Computed values

| Compound | Symmetry | Case | Theory | Work function [eV] |
|---|---|---|---|---|
| tetragonal Sr$_2$Pd$_4$As$_3$ | I$\bar{4}$m2 | (116) facet | DFT-r2SCAN | 3.75 |
| orthorhombic CaCuCd$_2$ | Cmcm | (131) facet | DFT-r2SCAN | 3.52 |
| tetragonal VMo$_4$Si$_3$ | I4/mcm | (210) facet | DFT-r2SCAN | 4.46 |
| orthorhombic Pd$_2$Te | Pnma | (010) facet | DFT-r2SCAN | 4.67 |
| tetragonal FePt$_4$ | I4/m | (121) facet | DFT-r2SCAN | 5.43 |
| Sc2Pt4Al3 | Cmce | (021) surface | DFT-r2SCAN | 4.46 |
| chromium gallium carbide MAX phase | - | (10$\bar{1}$0) facet | DFT-PBEsol | 4.48 |
| Ca2Pd2Cd | C2/c | (11-1) surface | DFT-r2SCAN | 3.14 |
| YPt2Zn4 | P42/mnm | (110) surface | DFT-r2SCAN | 4.08 |
| orthorhombic HfNb$_3$C$_4$ | Cmmm | (201) facet | DFT-r2SCAN | 3.47 |
| trigonal CaHf$_2$P$_3$ | P$\bar{3}$m1 | (10$\bar{1}$3) facet | DFT-r2SCAN | 3.16 |
| monoclinic K$_5$Bi$_2$Sb$_2$ | C2/m | (001) facet | DFT-r2SCAN | 2.24 |